First-principles data

Cl6 Cs1 Mn1 V1 [P312] by PBEsol → E_form -1.4 eV per atom